Computed values

orthorhombic TmCo3P2 (space group #59) / r2SCAN / volume 13 Å³ per atom
orthorhombic C4H2BrIN2 (space group #62) / HSE06 / calculated band gap 3.9 eV